formula  space group  case  functional  remark  result
Sc2GeTe4(100) slab  I-4m2, No. 119  slab thickness = 5.8 Å  HSEsol  -  theoretical smallest valence-to-conduction band gap at the same k-point 1.835 eV
chromium zirconium sulfide (Cr2ZrS4)  -  (001)-cut slab, with a thickness of about 11 Å, orientation given in the ordered crystal's own axes  LDA  -  magnetization M 0.8 μB/atom
CaEuPBr  P2/m, No. 10  -  HSE12  -  largest single-site spin moment (m_max) 6.723 Bohr magnetons
BaRu2AsP  I4mm, No. 107  lead-on-arsenic substitution, 1 in every 5 substituted  r2SCAN+rVV10  -  substitution energy E_sub 2.2 eV
europium cobalt ruthenium silicide (EuCoRuSi2)  I-4m2, No. 119  -  PBEsol+SOC  -  electronic DOS in a window of about ±0.4 eV centered on the Fermi energy 1.442 states/eV per atom; largest single-site spin moment (m_max) 6.354 Bohr magnetons; maximum absolute site-resolved orbital moment m_orb 0.516 Bohr magnetons
Ru2Al3  I4/mmm  Ag substituting for Al (next to 6 Al and 8 Ru), 1 in 15  PBEsol  -  substitution energy E_sub 2.8 eV
YAgSeTe  C2/m, No. 12  -  TASK  -  theoretical band gap Eg 2.5 eV
Na2ZrGe2O7  P-1  S substituting for O (site 4 of 7), 1 in 14  HSE06  -  lattice parameter a 5.635 Å; cell length b 6.836 Å; c lattice constant 9.734 Å; mean dopant–nearest-neighbour distance 2.154 Å; change in cell volume per atom 7.029 %
Mg-In-Sn compound Mg14InSn  P4/mmm, No. 123  -  GAM  -  electronic DOS in a window of about ±0.4 eV centered on the Fermi energy 0.408 states/eV per atom
calcium zinc gallium silicide (CaZn2GaSi)  I-4m2, No. 119  gold-on-gallium substitution, 1 in every 5 substituted  PBEsol  -  substitution energy E_sub -0.3 eV
half-Heusler TiIrAs  F-43m  (110) surface, 8.3 Å film  HSE06  -  theoretical band gap Eg 0.5 eV
copper zinc tin selenide (Cu2ZnSnSe4)  I-42m, No. 121  silicon-on-selenium substitution, 1 in every 16 substituted  vdW-DF-cx  doubtful: it includes the strain energy of another functional's geometry  substitution energy E_sub 2.1 eV